Simulation summary

GFN1-xTB (tight binding) gives monoclinic Al5GaP2As4 (#8) a G_VRH of 31.73 GPa, a modulus of elasticity (Hill average) of 82.22 GPa, a maximum zone-centre vibrational frequency of the computational cell of 404.0 cm^-1, an energy of mixing ΔE_mix (reference states: Ga3PAs2 and Al3PAs2, both in space group Imm2) of -20.31 meV/atom, a ν_VRH of 0.296 and an empirically predicted hardness H_V of 4.791 GPa. PBE predicts that molybdenum substituting for tantalum (MoTa) (site 3 of 3) in orthorhombic Ta5NbC6 (#47) (dopant: Mo, 20%) has a DOS within ~0.4 eV of E_F of 0.382 states/eV per atom. r²SCAN+D3(BJ) gives a two-dimensional (2D) nanosheet of rhombohedral InSbSTe2 (#160) (N = 2 layers) a cleaving energy of 0.37 J/m2. r2SCAN gives a two-dimensional (2D) nanosheet of ordered Mo0.75W0.25Se1.5Te0.5 a hole conductivity effective mass (directional harmonic mean) of 0.582 m₀ and an enthalpy of mixing from the two-dimensional end members W2Se3Te and Mo2Se3Te of the same structure type of -2.634 meV/atom. SevenNet-l3i5 (machine-learned potential) gives Si substituting for Al in CuAlTe2 (I-42d) (1 in 8) a ΔE_sub of 1.44 eV. PBEsol predicts that antimony substituting for tellurium (SbTe) in rhombohedral ordered HgS0.5Te0.5 (#160) (1-in-7 replacement) has a DOS within ~0.4 eV of E_F of 0.173 states/eV per atom. PET-OMat-S (machine-learned potential) predicts that tetragonal MnCoNi6 (#123) has a stiffness matrix element C44 of 129.7 GPa. HSE06@PBE predicts that orthorhombic CaH2 (010) (film thickness 8.9 Å) has an E_vac − E_CBM of 0.87 eV. rVV10 predicts that the (010) surface of orthorhombic BaCl2 (Pnma) (9.4 Å film) (remark: doubtful: it includes the strain energy of another functional's geometry) has a specific surface energy of 0.44 J/m2. PBEsol gives orthorhombic PtGa4 (#68) a volume per atom of 17.5 Å3/atom. PBE predicts that SrMg2 Laves phase (10-10) (film thickness 5.6 Å) has a DOS within ~0.2 eV of E_F of 0.887 states/eV per atom. MS2 predicts that orthorhombic MnSeO3 (100) (#62) (film thickness 12.0 Å) (remark: not the ground state) has an E_vac − E_CBM of 3.95 eV. LDA gives zinc substituting for aluminum (ZnAl) (site 3 of 4) in trigonal ordered AlTe0.25Se0.25S0.5 (#156) (1-in-16 replacement) a ΔE_sub of 0.86 eV. PBEsol predicts that the (110) surface of cubic K3Sb (Fm-3m) (11.9 Å film) has a specific surface energy of 0.25 J/m2. r2SCAN gives a neutral La-on-Ga antisite (next to 6 La and 3 Mg) in MgLaGa (P31m) (27-atom cell) a DOS within ~0.4 eV of E_F of 0.602 states/eV per atom. HSE06+D3(BJ) gives orthorhombic LaSO (110) (#64) (film thickness 8.0 Å) an E_vac − E_CBM of 1.39 eV. MACE-MPA-0 (machine-learned potential) gives rock-salt HfN (001) (#225) (film thickness 13.5 Å) a specific surface energy of 1.38 J/m2. PBE gives monoclinic ordered GaP0.8Sb0.2 (#8) a volume per atom of 22.6 Å3/atom. MEAM (force field) predicts that bcc Mo (110) (film thickness 17.9 Å) has a specific surface energy of 2.84 J/m2. Experiment gives Mo (bcc, Im-3m) a mean surface energy of 2.2 J/m². PBE gives the (110) surface of MgO (Fm-3m) (18.0 Å film) a valence band maximum below the vacuum level of 4.67 eV. Measurements on MgO (Fm-3m) find an ionisation energy of 9.1 eV (UPS). rev-vdW-DF2 gives orthorhombic HfO2 (100) (#29) (film thickness 7.9 Å) an E_vac − E_CBM of 3.32 eV. In experiments on HfO2 (phase not stated), the electron affinity is 2.5 eV. PBEsol+D3 gives CuPt-type In0.5Ga0.5As (11-20) (film thickness 10.6 Å) an E_vac − E_CBM of 4.25 eV. r2SCAN gives tetragonal Li4PH (001) (#88) (film thickness 6.0 Å) a valence band maximum below the vacuum level of 3.49 eV. LDA predicts that a two-dimensional (2D) nanosheet of monoclinic ordered Si1.5Ge0.5CO2 (#5) (N = 2 layers) (remark: doubtful) has a valence band maximum below the vacuum level of 6.25 eV. PW91 predicts that orthorhombic Hg2PbSn (#65) (remark: doubtful: it includes the strain energy of another functional's geometry) has an E_f of 0.06 eV per atom. PBE gives tetragonal In3P2Sb (#119) a volume per atom of 29.5 Å3/atom. PET-MAD-S 1.6 (machine-learned potential) predicts that a neutral aluminum antisite on the lithium site (AlLi) in cubic LiPtAl2 (#225) (32-atom cell, μ_i = μ_i(pure element)) has a formation enthalpy of 1.68 eV. PBE+D3 predicts that a neutral nitrogen interstitial (N_i) in SD-Li2PNO2 (48-atom cell, μ_i = μ_i(pure element)) (remark: doubtful: it includes the strain energy of another functional's geometry) has a formation enthalpy of 4.00 eV. PW91 predicts that B20 CoSi (001) (#198) (film thickness 4.4 Å) has a work function Φ of 4.65 eV. As measured, CoSi (P213) has a work function of 4.87 eV (polycrystal). r2SCAN predicts that orthorhombic Ag12Sn3Sb (#25) has an a-axis lattice constant of 4.803 Å, a cell length b of 6.065 Å and a cell length c of 10.43 Å. PBE+D3(BJ) gives a two-dimensional (2D) nanosheet of orthorhombic MgSn3O4 (#38) (1-layer) (remark: doubtful) an E_vac − E_CBM of 2.69 eV. SevenNet-l3i5 (machine-learned potential) gives trigonal Al3PAs2 (11-20) (#156) (film thickness 6.0 Å) a specific surface energy of 0.77 J/m2.